non-crystalline Si:H (50 at.% H, 2.073 g/cc) by r2SCAN+rVV10 (remark: a learned potential made the glass) → Young's modulus E 75.5 GPa, ⟨CN⟩ 4.01, mean bond length 2.304 Å, formation energy per atom 0.214 eV atom⁻¹, pressure 8.0 GPa
non-crystalline germanium-arsenic-tellurium-selenium (21 at.% Ge, 21 at.% As, 9 at.% Te and 49 at.% Se) by r2SCAN+rVV10 (remark: a learned potential made the glass) → mass density (ρ) 4.482 g/cm3, Young's modulus E 17.5 GPa, ⟨CN⟩ 2.63, mean bond length 2.442 Å, formation energy per atom -0.100 eV atom⁻¹
non-crystalline arsenic-antimony-tellurium-selenium (39 at.% As, 6 at.% Sb, 22 at.% Te and 33 at.% Se) by r2SCAN+D3 (remark: a learned potential made the glass) → formation energy per atom 0.0192 eV atom⁻¹
non-crystalline Zr-Ge-Ba-O (cation ratio Zr:Ge:Ba = 47:30:23) by r2SCAN with HSE06's shift (remark: a learned potential made the glass) → calculated optical band gap Eg from the Tauc plot 5.18 eV, n(633 nm) 1.946
non-crystalline Sn-Zn-In-Ge-O (cation ratio Sn:Zn:In:Ge = 47:39:8:6) by r2SCAN with HSE06's shift (remark: a learned potential made the glass) → n(633 nm) 2.040
non-crystalline Si-Al-Ti-P-O (cation ratio Si:Al:Ti:P = 36:32:25:7) by r2SCAN meta-GGA (remark: a learned potential made the glass) → DC dielectric constant 8.55
non-crystalline germanium-tellurium-selenium (12 at.% Ge, 44 at.% Te and 44 at.% Se) by r2SCAN+rVV10 (remark: a learned potential made the glass) → mass density (ρ) 4.959 g/cm3, Young's modulus E 16.8 GPa, ⟨CN⟩ 2.36, mean bond length 2.567 Å, formation energy per atom 0.000603 eV atom⁻¹
non-crystalline germanium-antimony-selenium (37 at.% Ge, 29 at.% Sb and 34 at.% Se) by r2SCAN with HSE06's shift (remark: a learned potential made the glass; this method failed a lab check: Tauc gap, between like materials) → calculated optical band gap Eg from the Tauc plot 0.471 eV
non-crystalline Si27.9Al8.8O51.9N11.4 by r2SCAN meta-GGA (remark: a learned potential made the glass) → DC dielectric constant 5.67
non-crystalline germanium-arsenic-tellurium-selenium (21 at.% Ge, 24 at.% As, 30 at.% Te and 25 at.% Se) by r2SCAN+rVV10 (remark: a learned potential made the glass) → mass density (ρ) 4.862 g/cm3, Young's modulus E 19.9 GPa, ⟨CN⟩ 2.66, mean bond length 2.526 Å, formation energy per atom -0.00718 eV atom⁻¹
amorphous Y83Sr17 oxynitride with 48% N by r2SCAN meta-GGA (remark: a learned potential made the glass) → DC dielectric constant 19.5
non-crystalline Ga-doped ZnO (24 cation % Ga) by r2SCAN meta-GGA (remark: a learned potential made the glass) → DC dielectric constant 12.5
amorphous tungsten-aluminum-silicon (57 at.% W, 25 at.% Al and 18 at.% Si) by r2SCAN meta-GGA (remark: a learned potential made the glass) → mass density (ρ) 12.65 g/cm3, ⟨CN⟩ 12.2, mean bond length 2.788 Å, formation energy per atom 0.124 eV atom⁻¹
non-crystalline Al15Hf14.2La10.3O48.3N12.1 by r2SCAN meta-GGA (remark: a learned potential made the glass) → DC dielectric constant 18.0
non-crystalline In-Zn-Hf-O (cation ratio In:Zn:Hf = 43:32:25) by r2SCAN meta-GGA (remark: a learned potential made the glass) → DC dielectric constant 17.7
amorphous Zn74In26 oxide by r2SCAN with HSE06's shift (remark: a learned potential made the glass) → n(633 nm) 2.146
amorphous Si76Al24 oxynitride with 34% N by r2SCAN+rVV10 (remark: a learned potential made the glass) → mass density (ρ) 2.695 g/cm3, Young's modulus E 135 GPa, average cation coordination number 4.02, mean bond length 1.711 Å, formation energy per atom -2.26 eV atom⁻¹
non-crystalline Zr-Ta-O (cation ratio Zr:Ta = 72:28) by r2SCAN+rVV10 (remark: a learned potential made the glass) → mass density (ρ) 6.276 g/cm3, Young's modulus E 120 GPa, average cation coordination number 6.38, mean bond length 2.096 Å, formation energy per atom -3.46 eV atom⁻¹
non-crystalline Al35.5Si5.8B3.1O27.8N27.8 by r2SCAN+rVV10 (remark: a learned potential made the glass) → mass density (ρ) 3.094 g/cm3, Young's modulus E 202 GPa, average cation coordination number 4.16, mean bond length 1.818 Å, formation energy per atom -2.15 eV atom⁻¹
non-crystalline La-Hf-Al-Zr-O (cation ratio La:Hf:Al:Zr = 45:30:18:7) by r2SCAN with HSE06's shift (remark: a learned potential made the glass) → calculated optical band gap Eg from the Tauc plot 5.48 eV, n(633 nm) 2.028
non-crystalline Hf28.7Al4.4Zr3.3O50.3N13.4 by r2SCAN+rVV10 (remark: a learned potential made the glass) → mass density (ρ) 8.801 g/cm3, Young's modulus E 157 GPa, average cation coordination number 5.97, mean bond length 2.093 Å, formation energy per atom -3.20 eV atom⁻¹
non-crystalline germanium-arsenic-antimony-tellurium (8 at.% Ge, 39 at.% As, 16 at.% Sb and 37 at.% Te) by r2SCAN with HSE06's shift (remark: a learned potential made the glass) → n(1550 nm) 4.650
non-crystalline Ta-Hf-La-O (cation ratio Ta:Hf:La = 73:19:8) by r2SCAN with HSE06's shift (remark: a learned potential made the glass) → calculated optical band gap Eg from the Tauc plot 4.84 eV, n(633 nm) 2.071
non-crystalline arsenic-selenium-sulfur (40 at.% As, 21.6 at.% Se and 38.4 at.% S) by HSE06 hybrid DFT (remark: a learned potential made the glass) → calculated E_gap (excl. tail states) 2.50 eV